Calculated properties

Crystal & Symmetry & System & Method & Remark & Result \\
\hline
bilayer of H-WSTe (S-W-Te from the bottom) on MoSe2 in AbA BcB stacking & - & stacking listed bottom to top, anions in uppercase, layers strained to a common in-plane lattice constant & optB86b-vdW & not checked against measurements & potential step ΔV (upper minus lower vacuum) 1304.5 mV; rigid-layer shear (C) mode frequency 17.5 1/cm; interlayer breathing frequency ω$_{LB}$ in the rigid-layer model 28.2 1/cm \\
amorphous 5:1:3 indium-gallium-zinc oxide & - & O atom (neighbours Zn at 2.01 Å (which has 4 O), In at 2.11 Å (5 O), In at 2.17 Å (7 O), In at 2.30 Å (6 O); 2.51 Å from the defect) at an O vacancy (charge +2; the missing O was bonded to 2 In and 1 Zn; nearest metals Zn at 2.0 Å, In at 2.4 Å, In at 2.5 Å, In at 3.4 Å and In at 3.5 Å) & HSE06 ΔSCF on r2SCAN geometries & not checked against measurements; a learned potential made the glass; without the cell's charged background, about 0.2 eV higher per unit of positive charge & O 1s core-level binding energy shift relative to the O average in the defect-free film 0.35 eV \\
neutral Al atom interacting with a neutral K atom in vacuum & - & lowest state found, E(AB) − E(A) − E(B) & scalar-relativistic ωB97M-V & not checked against measurements & interaction energy at a separation of 2.6 Å 0.188 eV; interaction energy at a separation of 2.8 Å -0.161 eV \\
clean Rh(111) & - & C atom (bonded to 3 H and Si; one of 3 alike) of intact adsorbed SiMe3(OMe), θ = 1.01 nm⁻² & RPBE ΔSCF on r2SCAN+rVV10 geometries & its lab check passed, but had no case like this & C 1s XPS peak position on a Fermi-referenced binding-energy scale calibrated with one measured line 283.80 eV \\
hydrogenated amorphous silicon carbonitride (SiCN:H) with 21% H (modelled as Si46N32C26H28) & - & one HCl molecule, at one cell's lowest site, centred 2.68 Å from the nearest atom of the undisturbed glass, closest contact H to N 1.68 Å, at rest & r2SCAN+rVV10 & the glass is a bond-switching model; for the intact gas, which may also react with the glass & highest harmonic normal-mode frequency of the gas species with the glass network fixed 1860 1/cm; harmonic vibrational frequency of the guest's 2nd highest mode with the glass atoms frozen 810 1/cm; guest harm. vib. freq. (3rd highest, glass fixed) 750 1/cm; 4th highest harmonic frequency from the guest-only partial Hessian 150 1/cm; 5th highest harmonic frequency from the guest-only partial Hessian 100 1/cm; 6th highest harmonic frequency from the guest-only partial Hessian 40 1/cm \\
organosilicate glass (SiCOH) with two methyl groups to three Si (modelled as Si27C18O45H54) & - & one Cl2 molecule, at one cell's bottleneck, centred 1.84 Å from the nearest atom of the undisturbed glass, closest contact Cl to H 2.53 Å & transition-state theory on r2SCAN+rVV10 & not checked against measurements; the glass is a bond-switching model; for the intact gas, which may also react with the glass; a lower path may be missing; uncertain by an order of magnitude or more; a real film may be far more permeable & base-10 logarithm of the gas permeability of that cell in mol/(m·s·Pa) at 200 °C in the dilute limit -19.6; base-10 logarithm of the gas permeability of that cell in mol/(m·s·Pa) at 400 °C in the dilute limit -18.3 \\
wurtzite aluminium nitride & - & N–Ge defect pair (N$_{\mathrm{i}}$–Ge$_{\mathrm{Al}}$), charge -2, atom: N with 1 Ge at 1.76 Å and 4 Al at 2.03 to 2.09 Å, part of the defect & r2SCAN ΔSCF & such values missed their lab check & N 1s core-level shift relative to the perfect crystal -2.42 eV; initial-state component of the nitrogen 1s XPS chemical shift, referenced to the defect-free host -2.09 eV; final-state contribution to the N 1s core-level shift relative to the perfect crystal -0.33 eV \\
aqueous-phase silicon–nitrogen bond scission by two HF in silicon nitride modeled as the Si(OH)$_3$-NHSiH$_3$ cluster & - & microsolvated by 3 additional H2O, c(preassociated etchant) = 1 mol/L, associative path & LC-ωPBE-D3(BJ)/SMD//B3LYP-D4 & this method missed its lab check; the change with temperature is unreliable; ωB97M-V's Si-N barriers are far below those from measured etch rates & log10 of the pseudo-first-order Eyring rate constant per bond in s⁻¹ at 80 °C and 1 mol/L preassociated etchant 5.6 \\
wurtzite GaN with B on 16.7% of the cation sites & - & (0001) film at -1% biaxial strain, one quasi-random Ga40B8N48 cell, single domain & PBEsol & not checked against measurements & stiffness matrix element C11 407 GPa; stiffness matrix element C12 152 GPa; stiffness matrix element C13 101 GPa; stiffness matrix element C33 394 GPa; stiffness matrix element C44 102 GPa \\
fcc Cu(111) / bcc Mo(110) junction & - & most stable of 3 small samples, stacked bottom to top, 10:8 surface unit cells, max. strain 0.9%, 6° twist between close-packed directions, the two interfacial planes randomly intermixed (~25% of atoms exchanged) & PBEsol & the same calculation in r2SCAN missed its lab check; the mixing is imposed, and needn't be stable & work of adhesion between Cu (bottom) and Mo (top), including the demixing energy 3.25 J m⁻² \\
the reaction CF2C(O)CC(CF3)O* → CF3C(O)CCO* + CF2* on Ir(211) & - & - & rev-vdW-DF2 & this method missed its lab check & activation barrier relative to the adsorbed reactant 0.63 eV \\
alpha-quartz SiO2 & P3221 & B on Si's site next to Mg on Si's site, charge 0, C1 symmetry & RPBE at r2SCAN's lattice & - & average B–O bond length over 3 bonds to the defect B 1.378 angstrom; d(O–O) at the defect 1.360 angstrom \\